Simulation summary

Crystal	Space group	Case	Functional	Remark	Result
Ni3PdSi4	P21/m	dilute P solute	DFT (r2SCAN)	it replaces Si; with a chemical potential of -0.1 eV for the replaced atom	E_sol relative to the pure solute element 0.07 eV
Fe3Si	Fm-3m, #225	dilute boron atom occupying a silicon lattice site (B_Si)	DFT (r2SCAN)	with a chemical potential of -0.62 eV for the replaced atom	E_sol relative to the pure solute element 1.15 eV
alpha-IrSn4	-	single manganese impurity atom	DFT (r2SCAN)	it replaces Sn; with a chemical potential of 0.0 eV for the replaced atom	E_sol relative to the pure solute element -0.15 eV
NbAs	I41md, #109	single iridium impurity atom	DFT (r2SCAN)	it replaces Nb; with a chemical potential of -1.35 eV for the replaced atom	E_sol relative to the pure solute element 1.43 eV
FeIr3	Pm-3m, #221	single silicon impurity atom	DFT (r2SCAN)	it replaces Ir; with a chemical potential of -0.03 eV for the replaced atom	E_sol relative to the pure solute element -0.66 eV
face-centered cubic Pt	-	single nickel impurity atom	DFT (r2SCAN)	it replaces Pt	E_sol relative to the pure solute element -0.41 eV; enthalpy of solution at saturation 0.01 eV; solute-induced volume change -3.0 Å³ per solute atom; μ_solute 1.2 Bohr magnetons
Y3Rh	Pnma, #62	single phosphorus impurity atom	DFT (r2SCAN)	it replaces Rh; with a chemical potential of -2.08 eV for the replaced atom	E_sol relative to the pure solute element -3.35 eV
Hf5TaC6	C2/m, #12	single strontium impurity atom	DFT (r2SCAN)	it replaces Hf; with a chemical potential of -2.21 eV for the replaced atom	E_sol relative to the pure solute element 3.72 eV